* RuNi3Al4 (space group P4/mmm): AM05 density of states within about 0.4 eV of the Fermi level 0.446 states/eV per atom
* In4Rh2Sc3 (space group P-6, No. 174), Ga-on-In substitution (12-fold site), 1-in-12 replacement: HSE06 density of states within about 0.4 eV of the Fermi level 0.407 states/eV per atom